a mean-field microkinetic model on optB88-vdW//rev-vdW-DF2 (worse than guessing on published processes) gives thermal ALD of Ni2Al3 on Al-terminated Ni2Al3(10-11) from Ni(dmap)2, then Al(C2H5)3 (doses: 10 Pa for 2 s then 100 Pa for 10 s, with 5 s purges, dmap: 1-dimethylamino-2-propoxide) (remark: this model missed its lab check; growth from the precursor alone may be false; the precursor already loosens a ligand as it lands; the model has no sink for the precursor's carbon, so any that stays limits growth; saturation is unsure, as dense layers rebuild the surface; growth, with solid C favoured; the co-reactant alone keeps depositing its own metal; not yet steady) a net Al growth per cycle (200 °C) of 2.3 atoms/nm² and a net Ni growth per cycle (200 °C) of 1.6 atoms/nm². a mean-field microkinetic model on r2SCAN+rVV10//rev-vdW-DF2 (worse than guessing on published processes) predicts that thermal ALD of CuAl on Al/Cu-terminated η2-CuAl(001) (axes b < c < a) from Cu(dmap)2, then AlH(CH3)2 (doses: 10 Pa for 2 s then 100 Pa for 10 s, with 5 s purges, dmap: 1-dimethylamino-2-propoxide) (remark: this model missed its lab check; growth from the precursor alone may be false; the precursor already loosens a ligand as it lands; the model has no sink for the precursor's carbon, so any that stays limits growth; saturation is unsure, as dense layers rebuild the surface; self-limited growth, off the film's composition) has a net Al growth per cycle (100 °C) of 1.1 atoms/nm² and a net Cu growth per cycle (100 °C) of 1.9 atoms/nm².